compound; system; functional; N–Mo–O angle [degrees]; θ(O–Mo–O) [degrees]
gaseous MoO2Cl(NEtMe); name: chloro(ethylmethylamido)dioxomolybdenum; ωB97X-D3(BJ); 108; 112